With PET-OMAD-S (machine-learned potential), we obtain for YTaO4 (C2/m, no. 12) (-1% axial strain in the [100] direction) a strain energy per atom of 0.832 meV atom⁻¹ and a uniaxial stress (tension positive) of -1.765 GPa. Calculations on Ba5Bi3 (P63/mcm) (+2% uniaxial strain along [1-100], other dimensions held) with GGA-PBEsol yield a strain energy per atom of 3.181 meV atom⁻¹ and a uniaxial stress (tension positive) of 1.094 GPa.